DFT results

* trigonal Ni9Ga3B2C (space group P-3m1, #164): DFT (r2SCAN) (remark: doubtful: the cell and its end members may not have kept one structure) ΔH_mix relative to Ni3GaC (Pm-3m) and Ni3GaB (Pm-3m) 0.415 meV/atom
* monoclinic SrLaCuSe3 (0 1 0) surface (space group P2_1/m, #11), film 10.3 angstroms in thickness: optB88-vdW calculated E_g^dir 1.214 eV
* tetragonal ordered SrS0.2Se0.8 (1 0 0) surface (space group I4/mmm, #139), film 8.7 angstroms in thickness: DFT (PBEsol) electron affinity 2.18 eV
* SrLaPd2As2 (space group Imm2): optPBE-vdW enthalpy of formation -1.13 eV per atom